## SnSSe, ultrathin sheet
hybrid DFT (HSE06) results
theoretical lowest direct band-gap energy E_dir: 1.786 eV

## V2ZrNbSi4 (space group No. 25), 8 GPa
DFT (r2SCAN) results
DOS near EF (about ±0.2 eV): 0.603 states/eV per atom